DFT results

Q: What does r²SCAN with HSE06 band edges give for antisite C on the Si sublattice in 24R-silicon carbide (3a site, fractional coordinates 0, 0, 0.29, growth limit where the defect forms most readily)?
A: The formation energy (charge 0, Fermi level at VBM) is 3.40 eV.

Q: What does HSE give for Cl on S's site in stibnite Sb2S3 [Pnma] (site 4c at 0.38 0.25 0.56)?
A: The (1+/1−) CTL above the VBM is 1.49 eV and the (1+/1−) CTL below the CBM is 0.35 eV.

Q: What does r²SCAN+rVV10 give for the (010) surface of Y6Bi5Se [C2/m] (ending in Y2Bi2 over Y2BiSe)?
A: The mean in-plane tensile surface stress is 1.4 N/m.

Task: estimate the HSE result for the Mg self-interstitial in MgBeS₂ [I-42d, no. 122] (remark: further charges may be stable).
Answer: (2+/1+) CTL above the VBM 3.73 eV and (2+/1+) CTL below the CBM 0.45 eV

Q: What does HSE give for a vacancy on the Se sublattice in Mg₆SeS₅ [C2/m, no. 12]?
A: The (2+/1+) CTL above the VBM is 2.17 eV, the (2+/1+) CTL below the CBM is 1.36 eV, the (1+/0) CTL above the VBM is 2.48 eV and the (1+/0) CTL below the CBM is 1.06 eV.

Q: What does HSE give for the (131) facet of LiLa₄CuO₈ [Cmmm, no. 65] (terminated by a half layer of O over 2 La, from the bulk band edges)?
A: The electron affinity (EA) is 3.8 eV.

Q: What does HSE give for the (001) surface of Pd(SeO3)2 [P21/c] (ending in O over Se, from the bulk band edges)?
A: The electron affinity (EA) is 5.2 eV.

Task: estimate the r²SCAN with HSE06 band edges result for a Nb-for-Hf substitution in perovskite strontium hafnium sulfide [Pnma, no. 62] (remark: further charges may be stable).
Answer: number of unpaired electrons per defect of charge +1 0.00, number of unpaired electrons per defect of charge 0 1, number of unpaired electrons per defect of charge -1 2 and number of unpaired electrons per defect of charge -2 3

Q: What does r²SCAN+rVV10 give for the (001) facet of KSn₂Br₅ [I4/mcm, no. 140] (terminated by a half layer of Sn₂Br over 2 Br)?
A: The Δz of surface Sn (positive away from the slab center) is -0.21 Å and the Δz of surface Br (positive away from the slab center) is 0.76 Å.

Q: What does r²SCAN give for the (010) facet of Fe₂AlB₂ MAB phase (terminated by Al over Fe)?
A: The E_vac − EF is 4.0 eV.

Q: What does r²SCAN give for a random alloy of ScPd2Sn0.25Al0.75 [Fm-3m]?
A: The atomic volume is 16 Å3/atom.

Task: estimate the r²SCAN result for a neutral vacancy on the Ta sublattice in TiTa₃C₄ [Pm-3m, no. 221] (Ta-rich limit).
Answer: formation energy E_f 4.7 eV

Q: What does r²SCAN with HSE06 band edges give for the O self-interstitial in CaAl₂O₄ (monocalcium aluminate) [P2₁/m, no. 11] (remark: further charges may be stable)?
A: The (1+/0) CTL above the VBM is 1.12 eV, the (1+/0) CTL below the CBM is 5.76 eV, the (0/1−) CTL above the VBM is 2.69 eV, the (0/1−) CTL below the CBM is 4.19 eV, the (1−/2−) CTL above the VBM is 3.82 eV and the (1−/2−) CTL below the CBM is 3.06 eV.

Task: estimate the r²SCAN+rVV10 with HSE06 band edges result for H at an interstitial site in Cd₄SeS₃ [R3m, no. 160] (under the most favorable growth conditions for the defect) (remark: further charges may be stable).
Answer: formation energy (EF = Eg/2) 1.34 eV

Q: What does r²SCAN give for the (110) facet of chalcopyrite magnesium germanium arsenide (terminated by As over MgGe)?
A: The Δz of surface As (positive away from the slab center) is 0.31 Å.

Task: estimate the HSE result for Al on C's site next to interstitial C in C [Fd-3m] (remark: Al_C–C_i(+3) has rearranged away from the named sites; Al_C–C_i(+3) may not be converged; shallow levels aren't counted).
Answer: upper limit of the stable charge-state range 3 e

Q: What does r²SCAN+rVV10 with HSE06 band edges give for H at an interstitial site in CsTmZnSe₃ [Cmcm, no. 63] (remark: 4f levels left out)?
A: The (1+/1−) CTL above the VBM is 1.69 eV and the (1+/1−) CTL below the CBM is 1.38 eV.

Q: What does r²SCAN give for the (310) facet of Ba₃Bi₄O₁₂ [Im-3m, no. 229] (terminated by 2 O over O)?
A: The E_vac − EF is 5.0 eV.

Task: estimate the r²SCAN with HSE06 band edges result for a vacancy on the Cu sublattice in α-copper gallium oxide (under the most favorable growth conditions for the defect) (remark: further charges may be stable).
Answer: formation energy (EF = Eg/2) 0.69 eV

Task: estimate the r²SCAN with HSE06 band edges result for a vacancy on the Y sublattice in La₃YO₆ [R-3, no. 148] (crystallographic site 3a located at 0, 0, 0) (remark: further charges may be stable).
Answer: (3+/2+) CTL above the VBM 0.03 eV, (3+/2+) CTL below the CBM 5.36 eV, (2+/1+) CTL above the VBM 0.67 eV, (2+/1+) CTL below the CBM 4.72 eV, (1+/0) CTL above the VBM 0.92 eV and (1+/0) CTL below the CBM 4.46 eV

Task: estimate the r²SCAN+rVV10 with HSE06 band edges result for an O-for-Bi substitution in Sr₂MgBiSb [Cmc2₁, no. 36].
Answer: (1+/0) CTL above the VBM 0.80 eV, (1+/0) CTL below the CBM 0.38 eV, (0/1−) CTL above the VBM 1.16 eV and (0/1−) CTL below the CBM 0.02 eV

Q: What does r²SCAN+rVV10 with HSE06 band edges give for N on Bi's site in LaPdBi [F-43m] (in the growth that favours it most)?
A: The formation energy (EF = Eg/2) is 3.23 eV.

Task: estimate the r²SCAN result for the (010) facet of CaInAlS₄ [Cmcm, no. 63] (terminated by 2 S over InAl).
Answer: Δz of surface S (positive away from the slab center) 0.03 Å

Q: What does r²SCAN give for Sc₄SeS₃ [Cmmm, no. 65]?
A: The NN Sc–S separation is 2.52 Å and the NN Sc–Se separation is 2.76 Å.

Task: estimate the r²SCAN+rVV10 result for a random alloy of InP0.489As0.511 [F-43m].
Answer: atomic volume 27 Å3/atom

Q: What does r²SCAN give for a neutral vacancy on the Sb sublattice in half-Heusler ZrRuSb (Sb-rich limit)?
A: The formation energy E_f is 2.9 eV.

Q: What does r²SCAN give for a randomly substituted solid solution of SrₓBa₁₋ₓCu₂Ga (x = 0.75) [R-3m, no. 166]?
A: The ΔH_mix is 2.5 meV/atom, the enthalpic interaction parameter is 0.054 eV per shared site, the D_calc is 5.82 g/cm^3 and the excess volume relative to Vegard's law is 0.1 %.

Q: What does r²SCAN with HSE06 band edges give for a Sm-for-Dy substitution in Dy₂OS₂ [Pnma, no. 62] (direct coordinates 0.04 0.25 0.21, Wyckoff symbol 4c) (remark: 4f levels left out)?
A: The (1+/0) CTL above the VBM is 0.10 eV and the (1+/0) CTL below the CBM is 3.03 eV.

Q: What does r²SCAN give for the (001) facet of TiCuGe₂ [P4/nmm, no. 129] (terminated by 2 Ge over Ti and, on the other side, terminated by Ti over Ge)?
A: The mean specific surface energy is 1.57 J/m^2 and the average isotropic surface stress (positive = tensile) is 0.7 N/m.

Q: What does r²SCAN give for the (011) surface of La2PdCu [Amm2] (ending in half a plane of La over La and Pd and, on the other side, ending in half a plane of La over Cu)?
A: The mean specific surface energy is 1.05 J/m^2 and the average isotropic surface stress (positive = tensile) is 1.1 N/m.

Task: estimate the HSE result for the (10-10) facet of Er₃CuSiS₇ [P6₃, no. 173] (terminated by S over S and Er, from the bulk band edges) (remark: 4f levels left out).
Answer: electron affinity (EA) 3.5 eV

Q: What does r²SCAN+rVV10 with HSE06 band edges give for a Re-for-Mo substitution in MoTe₂ (molybdenum ditelluride) [P-6m2, no. 187] (Wyckoff position 2h (1/3, 2/3, 0.32), at the chemical potential limit that most favours the defect)?
A: The formation energy (EF = Eg/2) is 0.88 eV.